First-principles data

According to the study of a defect (r²SCAN, along one configuration coordinate), P on S's site in Li7Ba6Cu3MgGe4Si2S24 in P2 has a Huang–Rhys parameter S of the defect center of 10.0. According to rev-vdW-DF2, an InBi(001) slab in P4/nmm, No. 129 has a workfunction of 4.49 eV. According to r2SCAN meta-GGA, HfTiO4 in I41/a, No. 88 has a mean atomic volume of 10.6 Å³ per atom. At the r2SCAN meta-GGA level, KGd2H2Se2 in P63/mmc, No. 194 (remark: the magnetic order is undecided) shows a maximum local magnetic moment of 6.92 μB, a magnetic polarization J of 1.12 T, a modulus of the electron spin polarization P(E_F) of 81 % and a FM stabilisation energy against the most favourable competing order of 0.6 meV per magnetic atom. At the r2SCAN meta-GGA level, a LaReBeB3(110) slab in Cmmm, No. 65 shows a workfunction of 3.35 eV. According to r²SCAN+U, an AlWO4(102) slab in P21/c, No. 14 has a γ_surf of 1.50 J m-2. At the r2SCAN meta-GGA level, YPt2Al in P63/mmc shows a mean atomic volume of 18.6 Å³ per atom. According to r2SCAN meta-GGA, Bi2O3 in C2/m (no spin) has a computed energy gap of 2.60 eV. When Bi2O3 (α, monoclinic, P21/c) is measured, the band gap is 2.8 eV. According to r2SCAN meta-GGA, the (100) surface of Rh5Ge3 in Pbam has a ΔE_C* (r2SCAN) of 2.61 eV. According to r2SCAN meta-GGA, a GaZr2AsTeS(001) slab in P-4m2, No. 115 (remark: on (001), nearest to Te and Zr) has a r2SCAN H2(g) dissociative chemisorption barrier of 2.03 eV and an E_TS(H2 dissociation, r²SCAN) of 2.03 eV. At the r²SCAN+U level, Lu3Fe5O12 in Ia-3d shows a shear modulus of 77 GPa and a tensile modulus of 201 GPa. At the r2SCAN meta-GGA level, BeSiN2 in P212121, No. 19 shows an average electron effective mass of 0.57 mₑ. According to r2SCAN meta-GGA, a TeSeO4(100) slab in Pmc21, No. 26 (remark: perhaps lowered by a distortion) has a γ_surf of 1.30 J m-2. According to r²SCAN+rVV10, Mg4Se3Br2 in Fdd2, No. 43 has a mean atomic volume of 22.5 Å³ per atom. According to r²SCAN+U, KLi8CuCo5Si5O20 in Pc has a formation energy of -2.32 eV per atom. According to HSE06 hybrid DFT, Ba3PtO4 in I4/mmm, No. 139 has a computed energy gap of 3.05 eV. At the the study of doping limits (r²SCAN, against HSE06's band edges) level, Ba2CuInO3Te in P4/nmm, No. 129 shows a p-type doping limit above the VBM of -0.65 eV and an n-type Fermi-level limit below E_C of 0.35 eV. According to r2SCAN meta-GGA, an A15 Mo3Pt(210) slab has a workfunction of 4.51 eV. According to r²SCANh, LiGdMg2Mo6O16 in P3m1, No. 156 has a mean atomic volume of 11.4 Å³ per atom. At the r2SCAN meta-GGA level, NaMg6AlGe3O13(OH)F in P-1, No. 2 shows a shear modulus of 43 GPa and a tensile modulus of 107 GPa. At the derived from a search for surface states (r²SCAN) level, 3C-SiC in F-43m, No. 216 shows a surface band gap as a percentage of the bulk gap at the semi-local level of 36 %. At the HSEsol level, SrLaGaZrO6 in P21 shows a magnetization M of 0.00 μB/atom. At the r2SCAN meta-GGA level, La4Pt6O19 in P-3m1, No. 164 shows a mean atomic volume of 13.9 Å³ per atom. At the r2SCAN meta-GGA level, KLaMg3Sb4O15 in P-3 shows a formation energy of -2.23 eV per atom.